DFT results

At the r2SCAN level, a substitutional Ge impurity at the Al site in Li₅AlS₄ [#11] (1 out of 4) shows a unit-cell parameter a of 6.243 Å, a b-axis lattice constant of 7.832 Å, a lattice parameter c of 6.883 Å, a ⟨d⟩ from the doped site to its 4 NNs of 2.382 Å and a change in average atomic volume of 1.078 %.
According to r2SCAN, a substitutional Bi impurity at the Cd site in Cd₂Sn₂PSb₃ [#5] (25% Bi doping) has a unit-cell parameter a of 14.15 Å, a b-axis lattice constant of 6.638 Å, a lattice parameter c of 6.197 Å, a ⟨d⟩ from the doped site to its 4 NNs of 3.006 Å and a change in average atomic volume of 1.996 %.
At the r2SCAN level, Zn substituting for Al (next to 6 Al, 2 Cu, 1 Mo and 3 W) in W3MoCu2Al10 [P4/mmm] (1 in 20) shows a unit-cell parameter a of 5.296 Å, a lattice parameter c of 8.245 Å, a ⟨d⟩ from the doped site to its 12 NNs of 2.726 Å and a change in average atomic volume of -0.196 %.
According to r2SCAN, Sn substituting for Bi in Lu3BiO3 [C2/m] (1 in 4) has a unit-cell parameter a of 12.96 Å, a b-axis lattice constant of 3.689 Å, a lattice parameter c of 11.69 Å, a ⟨d⟩ from the doped site to its 21 NNs of 3.543 Å and a change in average atomic volume of 0.213 %.